First-principles data

At the rev-vdW-DF2 level, the reaction 3/7 Mo5Si3(s) + Si3H8(g) → 15/7 MoSi2(s) + 4 H2(g) (remark: not checked against measurements) shows an electronic reaction energy of -2.48 eV, a reaction free energy with each gas at 1 bar (200 °C) of -3.83 eV, a reaction free energy with each gas at 1 bar (300 °C) of -4.08 eV and a reaction free energy with each gas at 1 bar (400 °C) of -4.33 eV.